First-principles data

crystal & symmetry & case & theory & remark & result & lab value \\
\hline
orthorhombic CuSi2N3 & Cmc21, orthorhombic & - & r²SCAN+rVV10 & - & ρ 4.56 g/cm3; E_hull (compound itself excluded from the hull) 126 meV/atom; cohesive energy 5.61 eV per atom & - \\
MgMnB2O5 & P-1 & - & DFT-HSE06 & without scattering by spins & phonon thermal conductivity along a at 300 K from the BTE with HSE06 force constants 5.42 W m⁻¹ K⁻¹; κph,b (300 K, HSE06 BTE) 4.37 W m⁻¹ K⁻¹; lattice part of the thermal conductivity parallel to c at 300 K (Boltzmann transport theory, HSE06 hybrid DFT) 4.07 W m⁻¹ K⁻¹; average lattice thermal conductivity without isotope scattering at 300 K from the Boltzmann transport equation using HSE06 4.73 W m⁻¹ K⁻¹; κph at 300 K along the most thermally conductive direction, from the BTE at the HSE06 level 5.76 W m⁻¹ K⁻¹ & - \\
CaC2-type YC2 & - & - & rev-vdW-DF2 & - & ρ 4.55 g/cm3; E_hull (compound itself excluded from the hull) 44 meV/atom; total DOS at the Fermi energy 0.26 per eV per atom & density = 4.528 g/cm³ (CaC2 type) \\
monoclinic Fr2GeO3 & C2/m, monoclinic & - & DFT-r2SCAN & - & ΔEf -1.8 eV per atom & - \\
CdInGaGeN4 & P21 & - & DFT-r2SCAN & - & ΔEf -0.2 eV per atom & - \\
monoclinic Lu5Mo2O12 & C2, monoclinic & - & r²SCAN+U & - & total magnetic moment per atom 0.1 μB per atom & - \\
tetragonal SnF3 & P42/mcm, tetragonal & - & r²SCAN+rVV10 & - & ρ 5.03 g/cm3; E_hull (compound itself excluded from the hull) 20 meV/atom; cohesive energy 4.12 eV per atom & - \\
Lu2CuMnO6 & P21/c & - & r²SCAN+U & - & ρ 8.86 g/cm3; E_hull (compound itself excluded from the hull) 28 meV/atom & - \\
Pd6PH3 & Pmma & - & DFT-r2SCAN & - & ΔEf -0.2 eV per atom & - \\
tetragonal Pt5ZnAs & P4/mmm, tetragonal & (001) slab & DFT-r2SCAN & - & surface energy 1.2 J/m² & - \\
rhombohedral BeAlAsSe & R3m, rhombohedral & - & r²SCAN+rVV10 & - & calculated E_gap 1.9 eV & - \\
hexagonal Ti5Pt3 & P63/mcm, hexagonal & (11-22) slab & DFT-PBEsol & - & vacuum work function 4.1 eV & - \\
hexagonal VS & P63/mmc, hexagonal & - & DFT-r2SCAN & - & ρ 4.38 g/cm3; E_hull (compound itself excluded from the hull) -88 meV/atom & density = 4.89 g/cm³ (hexagonal, theoretical density) \\
PtSn3Se4S4 & P-3m1 & - & DFT-HSE06 & - & calculated minimum direct energy gap 1.71 eV & - \\
BaSrMg4N4 & P-3m1 & - & DFT-r2SCAN & - & G-modulus 69 GPa; tensile modulus 168 GPa & - \\
trigonal AgCu2Sc3TeSe5 & P31m, trigonal & - & DFT-r2SCAN & - & ρ 5.42 g/cm3; E_hull (compound itself excluded from the hull) 107 meV/atom; cohesive energy 4.30 eV per atom & - \\
monoclinic Li2Ni9Si3O16 & Cm, monoclinic & - & DFT-r2SCAN & - & V/N 9 Å³/atom & - \\
rhombohedral ordered RbBr0.5Cl2.5 & R-3m, rhombohedral & (11-23) slab & r²SCAN+rVV10 & - & surface energy 0.3 J/m² & - \\
trigonal Zn4GeTe5 & P3m1, trigonal & - & r²SCAN+rVV10 & - & incompressibility 49 GPa & - \\
tetragonal CaPb4Te5 & I4/m, tetragonal & (100) slab & r²SCAN+rVV10 & - & surface energy 0.4 J/m² & - \\
monoclinic MnPtO4 & P2/m, monoclinic & - & r²SCAN+U & - & ρ 8.61 g/cm3; E_hull (compound itself excluded from the hull) 18 meV/atom; total DOS at the Fermi energy 0.19 per eV per atom & - \\
rhombohedral CaAg4Sb2 & R-3m, rhombohedral & - & DFT-r2SCAN & - & total magnetic moment per atom 0.0 μB per atom & - \\
tetragonal Ga2SiTe & I-42d, tetragonal & - & r²SCAN+rVV10 & - & V/N 25 Å³/atom & - \\
orthorhombic Li2Al2GeP4 & I222, orthorhombic & - & DFT-r2SCAN & - & total magnetic moment per atom 0.0 μB per atom & - \\
tetragonal Mg4Hg2CdGa & I4/mcm, tetragonal & - & DFT-r2SCAN & - & second-largest principal plasma energy ħω_p as a fraction of the largest 0.94; integrated solar absorptance A_sol of an optically flat surface 16 %; luminous transmittance in daylight (10 nm film) 20 %; quasi-static Q_LSPR (−ε1/ε2) at 532 nm 2.00; spectral reflectance at 532 nm 83 %; absolute reflectance anisotropy between polarizations at 532 nm 4 points & - \\
orthorhombic FeNi8 & Cmmm, orthorhombic & - & DFT-r2SCAN & - & G-modulus 106 GPa; tensile modulus 273 GPa & - \\
rhombohedral ordered GeTe0.5Se0.5 & R3m, rhombohedral & wavelength: 670, thickness: 2500, diameter: 30, bias: 5, gap: HSE06, bands: semilocal & HSE06, with r²SCAN's spin-orbit correction & - & calculated bandgap of the photodiode absorber 0.62 eV & - \\
cubic BaSrSi & F-43m, cubic & temperature: 300 & r²SCAN+rVV10 & - & κL along c at 300 K (r2SCAN-BTE) 4.01 W m⁻¹ K⁻¹ & - \\
cubic Ac2AgIn & Fm-3m, cubic & (110) slab & r²SCAN+rVV10 & - & vacuum work function 3.2 eV & - \\
cubic PaCoPb & F-43m, cubic & temperature: 900, bands: hse06, carriers: holes, doping: 19 & AMSET without the carriers' screening of phonons (r²SCAN's bands fitted to HSE06's, with spin-orbit coupling) & - & μh (AMSET, 900 K) 36 cm²/Vs; μh (AMSET, 900 K, second-best axis) 36 cm²/Vs; relative contribution of polar optical phonons to hole scattering in the pure crystal at 900 K 88 %; polar optical phonon scattering rate of holes in the pure crystal at 900 K 64.6 per ps; μp from AMSET at 900 K and 10¹⁹ holes/cm³ 35 cm²/Vs; electrical conductivity σ computed with AMSET for 10¹⁹ cm⁻³ hole doping at 900 K 107 S/cm & - \\
orthorhombic Y4In2O9 & Cmc21, orthorhombic & - & DFT-HSE06 & - & calculated E_gap 4.0 eV & - \\
tetragonal ZnBe3Te4 & I-42m, tetragonal & - & r²SCAN+rVV10 & - & G-modulus 37 GPa; tensile modulus 92 GPa & - \\